{"compound": "intermetallic Zr2TaMn3", "space_group": "P4/mmm", "method": "LDA", "total magnetic moment per atom [μB per atom]": 0.00}
{"compound": "FePtPd3Ni3", "space_group": "Pmm2", "method": "vdW-DF-cx", "total magnetic moment per atom [μB per atom]": 0.77}
{"compound": "Mn4Fe7RhSi4", "space_group": "P-43m", "method": "PBEsol", "total magnetic moment per atom [μB per atom]": 0.81}
{"compound": "intermetallic Sc3CoAg2", "space_group": "P4/mmm", "system": "+2.25% isotropic strain within the (001) plane", "method": "LDA", "total magnetic moment per atom [μB per atom]": 0.00}